First-principles data

## copper dialuminide [I4/mcm]
RPBE + defect scattering theory results
remark: not checked against measurements
ρ0 per at.% excess Cu (dilute limit, Cu_Al antisites): 2.19 μΩ·cm
ρ0 per at.% excess Al (dilute limit, Al_Cu antisites): 1.13 μΩ·cm